Simulation summary

| formula | symmetry | system | functional | remark | result |
|---|---|---|---|---|---|
| Hf2ZnIn | P4/mmm | (110) surface, 4.3 Å film | hybrid DFT (HSE06) | - | N(E) within ~0.2 eV of EF 1.050 states/eV per atom |
| Pb5S4Se | I4/m, tetragonal | - | hybrid DFT (HSE06) | - | calculated smallest valence-to-conduction band gap at the same k-point 0.865 eV |
| AuInTe2 | P2_1, monoclinic | Se_Te (4-fold site), 1 in 16 | PET-OMat-S (machine-learned potential) | doubtful: it relaxed to a cell whose proportions differ from the given one's by over 8% | substitutional energy -0.2 eV |
| Ge4SSe3 | P2_1, monoclinic | Ga_Ge (site 4 of 4), 1 in 16 | r²SCAN+rVV10 | - | substitutional energy 0.1 eV |
| PtPd2Cu9 | P4/mmm | - | DFT-LDA | - | N(E) within ~0.4 eV of EF 0.396 states/eV per atom |
| IrPdNi4Ge4Si2 | I4mm | - | DFT (r2SCAN) | - | formation energy per atom -0.2 eV atom⁻¹ |
| VMo2 | Cmcm | - | DFT (PBEsol) | - | atomic volume 14 Å³/atom |
| BaNi2Si | - | (100) thin film, about 10 Å thick | optB88-vdW | - | N(E) within ~0.2 eV of EF 0.583 states/eV per atom |
| FrKCl2 | R-3m | Na substituting for K, 1 in 7 | r²SCAN+rVV10 | - | substitutional energy 0.5 eV |
| CaCu4Zn4 | - | (101) thin film, about 11 Å thick (on the ordered crystal's own axes) | DFT (PBEsol) | - | unit-cell edge length a 6.179 Å; lattice constant b 6.179 Å; avg. NN distance rNN 2.457 Å; distance between the outermost atomic planes 10.07 Å |
| Ge2SeTe | P2_1/m, monoclinic | ultrathin sheet, 1 layer | DFT-LDA | - | calculated bandgap energy 0.6 eV |
| Rh5NiAl6 | Immm, orthorhombic | - | PET-OMat-S (machine-learned potential) | - | formation energy per atom -1.0 eV atom⁻¹ |
| (010)-oriented Sc5ZrP6 surface | C2/m, monoclinic | 16.7 Å film | DFT (r2SCAN) | - | avg. NN distance rNN 2.613 Å; vertical distance between the film's topmost and bottommost nuclei 15.16 Å; shortest interatomic distance 2.518 Å |
| Pb4SSeTe2 | C2/m, monoclinic | - | PET-MAD-S 1.6 (machine-learned potential) | without LO-TO splitting | highest optical phonon frequency at Γ 160 1/cm |
| Ti3GeO8 | P-4m2 | - | HLE16 | - | calculated largest energy gap near the Fermi level 1.854 eV; calculated occupied-unoccupied gap 1.854 eV |
| Mg5In6Al | Immm | - | DFT (PBEsol) | - | formation energy per atom -0.1 eV atom⁻¹ |
| (10-10)-oriented BaCu2Al surface | R-3m, rhombohedral | 3.7 Å film | HSEsol | - | calculated bandgap energy 0.0 eV |
| Sr2Ni2Sb2N | P-1, triclinic | - | hybrid DFT (HSE06) | - | calculated bandgap energy 0.0 eV |
| TaSnS4 | P2_1/m, monoclinic | Nb_Ta, 1 in 4 | DFT (r2SCAN) | - | N(E) within ~0.4 eV of EF 0.248 states/eV per atom |
| CaMgLa2 | P4/mmm, tetragonal | Ta_Ca, 1 in 8 | hybrid DFT (HSE06) | - | N(E) within ~0.4 eV of EF 0.945 states/eV per atom |
| (001)-oriented SrBiAs surface | Cmcm, orthorhombic | 6.5 Å film | DFT (r2SCAN) | - | avg. NN distance rNN 2.924 Å; vertical distance between the film's topmost and bottommost nuclei 4.537 Å; shortest interatomic distance 2.408 Å |
| RuIr6Ga | P4/mmm | Hg substituting for Ga, 1 in 4 | DFT (r2SCAN) | - | N(E) within ~0.4 eV of EF 0.703 states/eV per atom |
| BiSb3V4O16 | P2, monoclinic | - | hybrid DFT (HSE06) | - | Sb–neighbour distance averaged over the 8 closest atoms 2.498 Å |
| (110)-oriented Y3Ag2In surface | P4/mmm, tetragonal | 10.2 Å film | SevenNet-l3i5 (machine-learned potential) | - | γ_surf 0.6 J m-2 |